Y5Cu2Au in I4/mcm
functional: r²SCAN
density of states at the Fermi energy: 1.05 per eV per atom

PbCrReO6 in P312
functional: r2SCAN+U
DOS effective mass m_d* of the conduction band: 6.6 m0
effective density of states in the conduction band at 300 K: 4.3e+20 cm^-3
energy distance to the next-lowest conduction band with the same spin orientation: 0.00 eV
effective mass of holes: 0.67 m0
effective hole mass for density of states calculations: 0.64 m0
300 K effective density of valence-band states N_V: 1.3e+19 cm^-3

ScCoNi2Ga4 in R-3m
functional: r²SCAN
energy width ΔE of the hyperbolic window: 0.00 eV
mean imaginary dielectric constant ε₂ due to interband transitions at wavelengths of 800 to 2500 nm: 35

Hf7ZrO16 in I-4m2
functional: r2SCAN with spin–orbit coupling
valence-band spin splitting: 0.00 meV
SOC-induced conduction-band spin splitting: 0.00 meV